{"compound": "3C-SiC", "space_group": "F-43m", "system": "Al on Si's site, charge -1, no free-carrier scattering, 1e20 defects/cm³", "method": "HSE06 (partly with r2SCAN force constants) + T-matrix and Boltzmann transport", "remark": "the same calculation in r2SCAN missed its lab check on dopants that give free carriers", "lattice thermal conductivity at 300 K (with only the defect's mass change) [W/(m K)]": 540}
{"compound": "cyclo[C(CHCH3)CHCHCHCH]_ad + O_ad → cyclo[C(CHCH2)CHCHCHCH]_ad + OH_ad on the (0001) surface of Ru", "method": "r2SCAN+rVV10//rev-vdW-DF2", "remark": "the same calculation in rev-vdW-DF2 missed its lab check", "activation barrier from the separately adsorbed reactants [eV]": 1.58}
{"compound": "α-cristobalite SiO2(101) slab bearing 4.9 single silanols (≡Si-OH) per square nanometer of surface", "system": "band of the O-H stretch of weakly hydrogen-bonded OH bonded to Si (4 modes per cell), 1.6 nm² cell", "method": "r2SCAN+rVV10", "mean length of the stretching bonds [Å]": 0.969, "Cartesian force constant between the bond's two atoms (along the bond) [eV/Å²]": 47.0, "hydrogen-bond length from H to O [Å]": 2.29}
{"compound": "amorphous InGaZnO4 with 6.9 OH groups/nm²", "system": "surface Ga atom (bonded to 5 O; 4.4 Å below the adsorbate-free surface's top heavy atom) beside intact adsorbed SiHCl3, coverage 0.86 per nm²", "method": "r2SCAN ΔSCF on r2SCAN+rVV10 geometries", "remark": "its lab check passed, but had no case like this; one small patch, and a learned potential made the glass; the surface is metastable, as it has a lower form; at best metastable, as a reacted form is lower; a bond of the surface opens", "core-level Ga 2p3/2 binding-energy shift (relative to the substrate's own line) [eV]": 0.11, "initial-state part of the Ga 2p3/2 shift (relative to the substrate's own line) [eV]": -0.03, "final-state (screening) part of the Ga 2p3/2 shift (relative to the substrate's own line) [eV]": 0.14}
{"compound": "hexagonal pentatitanium trisilicide", "space_group": "P63/mcm", "system": "(0001) face, outer planes as cut: Ti3Si3/Ti2/Ti3Si3/Ti2 at depths of 0.0/1.3/2.6/3.8 Å", "method": "RPBE//rev-vdW-DF2", "remark": "not checked against measurements", "surface energy (at mid-range chemical potentials) [J/m²]": 1.73}
{"compound": "gaseous ZrCl(OH)2⁺", "system": "singlet, cation of: chlorodihydroxozirconium", "method": "ωB97X-D3(BJ)", "zero-point energy [eV]": 0.745, "lowest harmonic wavenumber [cm-1]": 106, "highest harmonic wavenumber [cm-1]": 3892}
{"compound": "tetragonal ordered Ge0.25Si0.75", "space_group": "P-4m2", "system": "platinum at the silicon position (Pt(Si)), an ordered alloy, on the 1c site with 4 Si neighbours at a mean 2.36 Å", "method": "HSE06", "distance from the Pt atom to its nearest neighbour, Si (charge 0) [Å]": 2.32, "displacement of the Pt atom from the lattice site (charge 0) [Å]": 0.22, "distance from the Pt atom to its nearest neighbour, Si (charge -1) [Å]": 2.32, "displacement of the Pt atom from the lattice site (charge -1) [Å]": 0.18}
{"compound": "tetragonal HfNi4As2", "space_group": "P42/mnm", "system": "r2SCAN structure", "method": "r2SCAN", "mean Fermi velocity [×10⁵ m/s]": 2.87}